compound	system	method	remark	result
Pd_Ta defect at a depth of 3.7 Å in N-terminated ε-TaN(101̄1)	-	RPBE on rescaled rev-vdW-DF2 geometries	the same calculation in rev-vdW-DF2 missed its lab check on pure metals; metastable, as a structure with a displaced host atom lies over 1 eV lower	formation energy of substitutional Pd on the Ta site (referenced to the elemental solids) 4.88 eV
amorphous In-Ga oxide (In:Ga = 1:5)	O atom (bonded to 1 In and 2 Ga; 3.89 Å from the defect) at interstitial H (charge -1; as a hydroxyl; nearest metals In at 2.5 Å, Ga at 2.6 Å, Ga at 2.6 Å, In at 3.0 Å and Ga at 3.2 Å)	LAK on r²SCAN geometries	such values missed their lab check; a learned potential made the glass; metals trap two of the electrons, and in HSE06 such forms are almost never as stable as charge +1	¹⁷O NMR quadrupolar coupling parameter C_Q 4.67 MHz
clean In₂O₃(111) surface of the bixbyite phase	ligand transfer O* + MoF6 → O-MoF5* + F*, which hands F to a top In atom (originally bonded to 5 O), 1.78 nm² slab cell	RPBE//r²SCAN+rVV10	not checked against measurements; the ligand ends on another atom	product energy with respect to the separated reactants -0.69 eV
HF/H₃PO₄-induced Si–N scission in Si(CH₃)(OH)₂-NHSiH₃ (a cluster mimicking SiCN) in aqueous medium	associative route in 1 M pre-associated etchant with 3 extra explicit solvent waters	r²SCAN-D4/SMD//B3LYP-D4	this method missed its lab check	Gibbs free energy of association of the separated reactants into the reactant complex at 25 °C 3.7 kJ/mol; ΔG_TS1 referenced to the separate reactants (Si–F bond making and H transfer, T = 25 °C) 27.2 kJ/mol; G(adduct intermediate) − G(separated reactants) at 25 °C -9.1 kJ/mol; ΔG(isolated reactants → transition state 2) for cleavage of the Si–N bond at 25 °C -6.3 kJ/mol; relative Gibbs energy of the post-reaction complex (25 °C, separated reactants as zero) -60.0 kJ/mol
hydroxylated (1̄11) face of monoclinic-phase ZrO₂ bearing 4.5 bridging OH groups per square nanometer	F atom (bonded to W; one of 3 alike) of intact adsorbed WF6, surface coverage 0.75 nm⁻²	r²SCAN ΔSCF on r²SCAN+rVV10 geometries	not checked against measurements; a bond of the surface opens	F 1s CLS in the initial-state approximation, relative to F bonded to W in isolated WF₆ molecules -2.02 eV
aqueous complexation of the [Sn(CH₃N₅)(OH)(H₂O)₂]⁺ cation by the CH₂N₅⁻ anion to produce [Sn(CH₂N₅)(CH₃N₅)(OH)] + 2 H₂O	ligand, in any protonation state: 5-aminotetrazolate	ωB97M-V/SMD//B3LYP-D4 with 12 explicit outer waters	this method missed its lab check; the method's mean absolute error on like measurements is 2.5 log units	log10 of the complex formation constant at 25 °C 5.4; standard Gibbs free energy change for the reaction at 25 °C -30.5 kJ/mol
α-cristobalite SiO2(101) with 4.9 single silanols per nm²	band of the symmetric Si-O stretch of O bonded to C and Si (mixed with the skeletal bend at Si bonded to C and three O; one mode per cell) at the reacting site after the step O-H* + SiPh(OMe)3 → O-SiPh(OMe)2* + MeOH, 1.6 nm² cell	r²SCAN+rVV10	not checked against measurements; the product may have lower forms	out-of-plane IR intensity per cell 29 km/mol
amorphous phase of HfSiO₄	reaction Hf-O + H2S → Hf-SH + H-O of one molecule with one Hf-O bond, at one 2.07 Å bond picked as typical, with the attacked Hf bonded to 6 O, and the leaving O to 1 Si and 2 Hf at angles of 100° and 141° to the bond, before the molecule comes	r²SCAN+rVV10	a learned potential made the glass	attacked-Hf Bader charge 2.69 e; leaving O Bader charge -1.43 e